Computed values

MS2 predicts that Ba3Ag3AlCd2Ge6 (space group F222) has a mean density of states in a window of roughly ±0.4 eV centred on EF of 0.272 states/eV per atom.